formula & space group & theory & remark & E$_{form}$ [eV atom⁻¹] \\
\hline
Mn₄SSeTe₂ & R3m, No. 160 & PET-OMat-S (machine-learned potential) & - & -0.23 \\
MnIr$_{2}$ & Cmmm & vdW-DF-C09 & doubtful: it includes the strain energy of another functional's geometry & -0.11 \\
Bi$_{4}$Se$_{4}$IBr$_{2}$Cl & Cm & HSE06+D3(BJ) & - & -0.66 \\
MoPt$_{3}$ & P4/mmm & MS-PBEl & - & -0.30 \\
Pt$_{3}$Au$_{2}$ & P$\bar{3}$m1 & HSE06 & - & 0.04 \\
In$_{7}$PAs$_{6}$ & R3m & PET-OMat-S (machine-learned potential) & - & -0.23 \\
Ti2V3Fe & R-3m & HSE06 & - & 0.03 \\
InGa$_{5}$AlSb$_{7}$ & R3m & PBEsol & - & -0.10 \\
MnTeF & P3m1 & r²SCAN+rVV10 & not the ground state & -1.43 \\
ZnCu$_{6}$Si & P$\bar{6}$m2 & HSE06 & doubtful: it includes the strain energy of another functional's geometry & -0.06 \\
TiW$_{2}$ & P$\bar{3}$m1 & RPA@r²SCAN & - & -0.04 \\
EuCa$_{2}$Zn$_{2}$ & Cmmm & PBEsol & - & -0.16 \\
LuRh$_{2}$PtB & P4/mmm & PBEsol & - & -0.86 \\
SrCaLa$_{2}$Pd$_{4}$As$_{4}$ & C2/m & PBEsol & - & -1.13 \\
SnPbC$_{3}$Si$_{3}$ & Pm & PBEsol & - & 0.56 \\
LiSn$_{2}$I$_{5}$ & C2 & optB88-vdW & - & -1.02 \\